Calculated properties

crystal	symmetry	case	theory	result
tetragonal Ni3Co3FePt	P4mm, tetragonal	-	GGA-PBE	volumetric mass density 10.70 g/cm³; mean distance to the closest neighbouring atom 2.516 Å; lattice parameter a 3.598 Å; cell length c 7.239 Å; average nearest-neighbor distance at the 12-coordinate Pt site 2.577 Å
monoclinic CdBe3O4	Pm, monoclinic	(001) in-plane biaxial strain of +3%	GGA-PBEsol	V/N 9.8 Å3/atom